formula & symmetry & system & theory & remark & result \\
\hline
C1 Ge1 Si1 Sn1 & P3m1 & - & RPBE & - & DOS within ~0.4 eV of EF 0.069 states/eV per atom \\
LiBiO2 & Pmm2 & neutral F interstitial, under +4.5% of biaxial strain in the (100) plane (on the ordered crystal's own axes), 32-atom cell & PBE+D3(BJ) & - & largest host-atom relaxation distance 1.977 Å \\
TiP-type hafnium monophosphide(11-20) slab & - & 9.1 Å slab & r²SCAN & - & electron work function 3.92 eV \\
As3 B2 Ga1 & P3m1 & neutral fluorine interstitial defect, 36-atom cell, chemical potentials of the pure elements & GGA-PBEsol & - & ΔEf -2.50 eV \\
S4 Ta1 W1 & Cm & isolated sheet, 2-layer & PBE+D3(BJ) & - & electron work function 5.88 eV \\
Cd3Zn2S3Se2 & R3m & (11-20) surface, 6.1 Å film & GGA-PBEsol & - & mean nearest-neighbor separation 2.379 Å; film thickness measured between the outermost atomic centers 4.427 Å; shortest interatomic distance 2.245 Å \\
ordered InSe0.625S0.375 & Pm & neutral vacancy on the selenium sublattice (site 1 of 5), 32-atom cell, chemical potentials of the pure elements & r2SCAN+D3(BJ)-ATM & doubtful: it includes the strain energy of another functional's geometry & ΔEf 2.63 eV \\
ordered Si0.5Ge0.5(0001) slab & R-3m & H-terminated 19.4 Å slab & PBE0@PBE & - & CBM depth below vacuum 3.18 eV \\
triclinic Mn4Al11 & - & germanium substitutional on aluminum (site 3 of 6), 1 of 22 replaced & r²SCAN & doubtful: the moment doesn't fit the electron count, so bands are partly filled on this k-mesh & cell spin magnetic moment 3.246 μ_B; largest local magnetic moment (spin contribution) 2.319 μ_B \\
Ge1 N1 Na1(11-20) slab & P63mc & 9.3 Å slab & PBE+D3 & - & CBM depth below vacuum 1.89 eV \\
ordered Sn0.5Ge0.5O2(001) slab & P2/c & 5.1 Å slab & r²SCAN & - & VBM depth below vacuum 8.97 eV \\
Zn3CdS3Se & Cm & - & Stillinger-Weber (force field) & - & polycrystalline shear modulus in the Voigt-Reuss-Hill approximation 36.06 GPa; Young's modulus (Voigt–Reuss–Hill average) 93.96 GPa; maximum zone-centre phonon frequency ω_max of the modelled cell 450.2 cm^-1; energy of mixing ΔE_mix (reference states: Zn4S3Se and Cd4S3Se, both in space group Cm) 14.34 meV atom⁻¹ \\